{"formula": "methylated amorphous SiO2 as a model for SiOCH, with 2.8 Si–CH3 nm⁻² and 1.4 OH nm⁻²", "case": "RuO4 adsorbed, surface cell area 1.45 nm²", "xc": "r2SCAN+rVV10", "remark": "a lower, reacted state exists; one patch of a glass that a learned potential made; the slab may have a lower form", "closest O···H contact, O of the molecule to H of the surface [Å]": 2.04, "total Bader charge of the adsorbed molecule [e]": -0.03}
{"formula": "two-atom system of uncharged Zn and Sb in free space", "case": "lowest electronic state obtained, classical binary collision, repulsive part of the potential only, energy in the centre-of-mass frame", "xc": "scalar-relativistic LDA", "remark": "not checked against measurements", "transport cross section at 100 eV [Å²]": 4.39, "transport cross section at 300 eV [Å²]": 2.84, "transport cross section at 1000 eV [Å²]": 1.57, "transport cross section at 3000 eV [Å²]": 0.830}
{"formula": "two-atom system of uncharged Mo and Lu in free space", "case": "spin treatment: unrestricted, state: lowest found", "xc": "scalar-relativistic r2SCAN", "N↑ − N↓ at 0.8 Å separation": 1, "N↑ − N↓ at 0.9 Å separation": 1, "N↑ − N↓ at 1 Å separation": 1, "N↑ − N↓ at 1.1 Å separation": 1, "N↑ − N↓ at 1.2 Å separation": 1, "N↑ − N↓ at 1.3 Å separation": 1}
{"formula": "SiGe (F-43m) at 6.25% C occupancy of the Si site (1.5×10²¹ C atoms per cm³)", "case": "ordered alloy, periodic dopants in charge state q = 0, undoped lattice parameters from r2SCAN, w/o SOC", "xc": "TASK on r2SCAN geometries", "remark": "not checked against measurements", "zone-folding-corrected conduction-band group velocity relative to the undoped band's, at the Fermi level that one electron per dopant would give": 0.91, "Bloch spectral weight of the unfolded CB where EF would lie if each dopant donated one electron [%]": 78, "C character of the conduction band at the Fermi level corresponding to one electron per dopant [%]": 5.9, "CB weight on replaced host atom (undoped, at EF for n = N_dopant) [%]": 3.0}
{"formula": "clean Si(001)-(2×1)", "case": "reaction SiH2Cl2(g) → SiHCl2* + H* (dissociative adsorption; SiHCl2 goes to the C atom and H to the Si atom) at the two atoms of one dimer (bare Si and bare C), 2.36 nm² supercell", "xc": "r2SCAN+rVV10", "new Si-C bond length in the product [Å]": 1.85, "new H-Si bond length in the product [Å]": 1.49}
{"formula": "the aqueous cleavage of the Sc-N bond of Sc(OH)2(H2O)-NHSc(OH)2(H2O) (a cluster model of ScN) by H3PO4", "case": "3 further explicit waters, etchant at 1 mol/L, a path on which the metal first binds the new group", "xc": "LC-ωPBE-D3(BJ)/SMD//B3LYP-D4", "remark": "this method missed its lab check; no saddle was found, so a constrained structure stands in for it; includes the metal's uptake of water; the metal may hold too few waters; forms with a further bridge, which can be much lower, were left out", "G(TS3, Sc-N breaking) − ΣG(isolated reactants) at 25 °C [kJ mol⁻¹]": -80.1}
{"formula": "the reaction cyclo[CH(SiCl2)CHCHCHCH]* → cyclo[CH(SiCl)CHCHCHCH]* + Cl* on Si-terminated CoSi2(111)", "xc": "r2SCAN+rVV10//rev-vdW-DF2", "remark": "the same calculation in rev-vdW-DF2 missed its lab check", "reaction barrier measured from the adsorbed reactant [eV]": 0.44}
{"formula": "adsorbed OH layer on the Si-terminated (021) surface of C49-phase TiSi2 (lattice constants a < c < b)", "case": "supercell area of 1.36 nm²", "xc": "rev-vdW-DF2", "remark": "the surface itself rearranges; may be far too high, as forms that rebuild the surface were set aside", "eΦ at an adsorbate coverage of 13.3 per nm² [eV]": 3.53, "layer-averaged Bader charge of the adsorbates at a surface density of 13.3 nm⁻² [e]": -0.81}
{"formula": "MoO2Cl2* dissociation to MoOCl2* + O* on Cl/Mo(110) with 8.0 Cl atoms/nm²", "case": "supercell area of 1.12 nm²", "xc": "r2SCAN+rVV10//rev-vdW-DF2", "remark": "the same calculation in rev-vdW-DF2 missed its lab check on clean surfaces' barriers; the saddle has no imaginary mode on a rigid slab; the layer rearranges into a higher form than its reference, and a lower one may exist", "Ea,app (from the gas-phase reactant) [eV]": -1.08, "TS energy shift, covered minus clean surface, gas-referenced [eV]": 4.13}
{"formula": "gas-phase dissociation AlMe(hfac) → AlMe + hfac", "case": "hfac: hexafluoroacetylacetonato", "xc": "ωB97M-V//ωB97X-D3(BJ)", "remark": "not checked against measurements", "bond strength (BDE, 0 K) [eV]": 5.22}
{"formula": "amorphous indium gallium zinc oxide with an atomic ratio of In:Ga:Zn = 1:3:2", "case": "O atom (bonded to 2 Ga and 1 Zn at 1.83 to 2.03 Å) (the lower in coupling of 2 such), undefected host, quenched structure no. 1", "xc": "HSE06 on r2SCAN geometries", "remark": "such values missed their lab check; a learned potential made the glass", "¹⁷O quadrupolar coupling constant C_Q [MHz]": 5.25}
{"formula": "monoclinic-phase (001) HfO2 on top of a-SiO2", "case": "Si atom (bonded to 4 O at 1.58 to 1.81 Å; 2.2 Å from the defect's centre; 4.0 Å into the amorphous SiO2 from the interface) at an O vacancy (charge +2; 3.5 Å into the amorphous SiO2 from the interface) in a stack", "xc": "PBEsol ΔSCF on HSE06 geometries", "remark": "atoms' shifts narrowly missed their lab check; one small model of the interface; includes a wider rearrangement of the stack; atoms move off their sites; the frozen core made Si's shifts 12% too large in test molecules; not converged with the cell's size", "ΔEB(Si 2p) relative to the same atom in the defect-free system [eV]": 1.92, "Si 2p chemical shift due to initial-state effects, relative to the same atom in the defect-free system [eV]": 1.94}
{"formula": "α-TiCr2", "case": "r²SCAN geometry", "xc": "LAK", "Fermi velocity averaged over the Fermi surface [×10⁵ m/s]": 4.89}
{"formula": "the gas-phase reaction SbCl2(NiPr2) → SbCl2 + NiPr2", "xc": "a collision-limit estimate on PBE0-D3(BJ)", "remark": "not checked against measurements", "log10 of the upper-bound first-order rate constant (s⁻¹) in the high-pressure limit at 200 °C": -4.5, "log10 of the upper-bound first-order rate constant (s⁻¹) in the high-pressure limit at 300 °C": -0.2, "log10 of the upper-bound first-order rate constant (s⁻¹) in the high-pressure limit at 400 °C": 2.8}
{"formula": "clean (111) facet of Cu", "case": "tetrakis(dimethylamido)hafnium adsorbed on a full inhibitor layer of benzotriazole (bound by benzotriazole → C6H4N3* + ½ H2; 4.7 per nm²), surface cell area 1.48 nm²", "xc": "r2SCAN+rVV10", "remark": "not checked against measurements", "molecular E_ads, negative for exothermic adsorption [eV]": -0.70}
{"formula": "[Cr(H2O)6]^3+ + C3H3N2^- <=> [Cr(C3H4N2)(OH)(H2O)4]^2+ + H2O (aqueous)", "case": "ligand, in any protonation state: pyrazole", "xc": "ωB97M-V/SMD//B3LYP-D4 with no outer waters", "remark": "this method missed its lab check; the method's mean absolute error on like measurements is 8.1 log units", "common logarithm of the equilibrium binding constant at 25 °C": 27.8, "standard Gibbs free energy of reaction at 25 °C [kJ mol⁻¹]": -158.8}
{"formula": "gaseous MoCl(OH)⁺", "case": "quartet, cation of: chloro(hydroxo)molybdenum", "xc": "ωB97X-D3(BJ)", "distance between the molybdenum and chlorine atoms [Å]": 2.174, "distance between the molybdenum and oxygen atoms [Å]": 1.785, "Cl-Mo-O bond angle [°]": 140}
{"formula": "amorphous HfO2 on amorphous In3GaZn2O8", "case": "In atom (bonded to 5 O at 2.04 to 2.23 Å; 2.4 Å from the defect's centre; 2.5 Å into the amorphous In3GaZn2O8 from the interface) at an O vacancy (charge +2; 1.6 Å into the amorphous In3GaZn2O8 from the interface) in a stack", "xc": "HSE06 ΔSCF", "remark": "atoms' shifts narrowly missed their lab check; one small model of the interface; includes a wider rearrangement of the stack", "ΔEB(In 3d) relative to the same atom in the defect-free system [eV]": 0.72}
{"formula": "bare alpha-Al2O3 (0001)", "case": "C atom (in CH3Cl2Si; bonded to 3 H and Si) of reacted SiMeCl3 (split into CH3Cl2Si (on Al and O) and Cl (on Al)), surface coverage 0.73 nm⁻²", "xc": "r2SCAN+rVV10", "remark": "other products may be lower", "interatomic distance between bonded C and H atoms [Å]": 1.09, "interatomic distance between bonded C and Si atoms [Å]": 1.82, "height above the topmost non-hydrogen atom of the adsorbate-free surface [Å]": 2.6}
{"formula": "gas-phase dissociative electron attachment e⁻ + Bi(OMe) → Bi + OCH3⁻", "xc": "ωB97M-V//ωB97X-D3(BJ)", "remark": "not checked against measurements", "minimum energy thermochemically required for the reaction at 0 K [eV]": 0.71}
{"formula": "pristine bixbyite In2O3(111) surface", "case": "ligand transfer O* + TiF4 → O-TiF3* + F*, which hands F to a top In atom (originally bonded to 5 O), 1.78 nm² supercell", "xc": "r2SCAN+rVV10", "remark": "not checked against measurements", "adsorption energy before reaction (negative if bound) [eV]": -1.96}
{"formula": "regular Si-Si bond near the interface of SiO2 on Si(001) under 1.5% biaxial tension", "case": "1.5 Å into the Si from interface 1, at a site bonded to 1 O + 3 Si, Fermi level at the VBM of Si", "xc": "HISS", "remark": "one site in one model; not checked against measurements", "formation energy of the +2 charge state from the as-built neutral site [eV]": 1.64, "formation energy of the 0 charge state from the as-built neutral site [eV]": 0.00}
{"formula": "amorphous InGaZnO4 generated with a cooling rate of 270 K/ps", "case": "O atom (bonded to 2 In and 1 Ga; 3.66 Å from the defect) at an O vacancy (charge +2; the missing O was bonded to 1 In, 1 Ga and 1 Zn; nearest metals Zn at 2.0 Å, In at 2.3 Å, Ga at 2.5 Å, Zn at 3.1 Å and In at 3.3 Å)", "xc": "LAK on r2SCAN geometries", "remark": "such values missed their lab check; a learned potential made the glass", "¹⁷O quadrupolar coupling constant C_Q [MHz]": 5.34}
{"formula": "Cl atom loss from gaseous InCl2(AsH3) to form InCl(AsH3)", "xc": "CCSD(T)//ωB97X-D3(BJ)", "remark": "not checked against measurements", "bond strength (BDE, 0 K) [eV]": 1.97}